Computed values

the reaction CHNH* → HCN* + H* on Ru(0001) by r²SCAN+rVV10//rev-vdW-DF2 (remark: not checked against measurements) => energy change of the surface reaction, each species adsorbed on its own -0.15 eV
SiO2(0001) (α-quartz, 9.7 geminal silanols per nm² as prepared) after adsorption of HF to a coverage of 0.7 per nm², 1.44 nm² surface cell by r²SCAN+rVV10 (remark: from a provisional projection) => mean H-O ICOHP for added hydrogen bonded to 1 O -9.14 eV, mean ICOBI per H–O bond, added H with 1 O neighbours 0.82
otherwise clean Si(001)-2×1, calculated in a cell of four dimers, reaction H* + H* → H2(g) (recombinative desorption) at neighbouring atoms of two dimers in one row (Si-H and Si-H), 1.18 nm² surface cell by r²SCAN+rVV10 (remark: not checked against measurements; a bare dimer is flat rather than buckled in some state; a state with two lone dangling bonds may have a lower, spin-polarized form; includes a rearrangement after desorption) => energy of desorption of the gaseous product -0.15 eV
B/P co-doped amorphous silica (3 B and 2 P per 14 Si, Si28B6P4O75 supercell), one triplet O2 molecule, at one cell's bottleneck, in a ring of 9 Si, 2 B and 11 O atoms, centred 2.05 Å from the nearest atom of the undisturbed glass, closest contact O to B 2.48 Å by PBE0-D3(BJ) on r²SCAN+rVV10 geometries (remark: not checked against measurements; the glass is a bond-switching model; the search can miss sites where the gas takes an electron or reacts) => bottleneck energy of the easiest permeation path through the glass, relative to the permeant in vacuum 0.88 eV, Ea for diffusion (highest transition state on the easiest route through the glass vs. the most stable site) 1.04 eV
gas-phase electron-impact dissociative ionization e + WO(OH) → W(OH)⁺ + O + 2e by ωB97M-V//ωB97X-D3(BJ) (remark: not checked against measurements) => thermochemical threshold at 0 K 14.93 eV
4H-SiC(0001), with one H on each top Si atom, after replacing 6.1 H per nm² by F, 0.98 nm² surface cell by r²SCAN+rVV10 (remark: on the hexagonally stacked one of this polytype's two terraces; this method missed its lab check on level shifts) => modification-induced vacuum level shift, measured against the potential deep inside the slab 1.13 eV
hafnon (hafnium orthosilicate), oxygen-site vacancy, charge +1, spin 1/2, about Cs symmetry, nucleus: O with 1 Si at 1.66 Å and 2 Hf at 2.14 to 2.26 Å, 3.88 Å from the atom with the most spin by r²SCAN on HSE06 geometries (remark: this charge is never the stable one) => net unpaired spin inside the atomic Voronoi polyhedron 0.030 electrons
splitting of chemisorbed AlH(CH3)2I into adsorbed AlH(CH3)2 and an iodine adatom on Al-terminated Al3Ta(110) by r²SCAN+rVV10//rev-vdW-DF2 (remark: the same calculation in rev-vdW-DF2 missed its lab check; the barrier may be too low, as DFT didn't follow the whole path) => Ea from the adsorbed reactant 0.30 eV
amorphous Si3N4 with 4.3 NH2 and 4.3 NH per nm², reaction [C2H3O2]* + Mo(CO)6 → [C2H3O2]Mo(CO)5* + CO at a full inhibitor layer of acetic acid (bound by AcOH + NH2* → C2H3O2* + NH3; 4.3 per nm²), 1.16 nm² cell, gas at 10 Pa by transition-state theory on optB88-vdW//r²SCAN+rVV10 (remark: not checked against measurements; its edge-sharing tetrahedra may be unusually reactive; one patch of a glass that a learned potential made; the slab has a lower form; with estimated vibrations) => log₁₀ of the net reaction rate per surface site (s⁻¹) at 150 °C, side reactions ignored -7.7, log₁₀ of the net reaction rate per surface site (s⁻¹) at 250 °C, side reactions ignored -6.3, log₁₀ of the net reaction rate per surface site (s⁻¹) at 350 °C, side reactions ignored -5.3
β-Ga2O3 in C2/m, Ta on Ga's site, octahedral Ga site, charge +2, no free-carrier scattering, 1e20 defects/cm³, 300 K, relaxation-time approximation by HSE06 (partly with r²SCAN force constants) + T-matrix and Boltzmann transport (remark: the same calculation in r2SCAN missed its lab check on dopants that give free carriers; the defect's scattering is probably a little low) => phonon frequency at 50% cumulative lattice thermal conductivity 1.9 THz, phonon mean-free-path threshold below which 50% of heat conduction occurs 64 nm
amorphous ternary oxide containing indium and gallium in a mole ratio of 3 to 1, O atom (bonded to 4 In; 3.01 Å from the defect) at an O vacancy (charge +2; the missing O was bonded to 3 In; nearest metals In at 2.2 Å, In at 2.3 Å, In at 2.3 Å, In at 3.6 Å and In at 3.6 Å) by LAK on r²SCAN geometries (remark: such values missed their lab check; a learned potential made the glass) => ¹⁷O quadrupole coupling constant (C_Q) 2.93 MHz
gas-phase ion-pair dissociation e⁻ + GaH3(NH3) → GaH2(NH3)⁺ + H⁻ + e⁻ by r²SCAN-D4//ωB97X-D3(BJ) (remark: not checked against measurements) => thermochemical threshold at 0 K 8.47 eV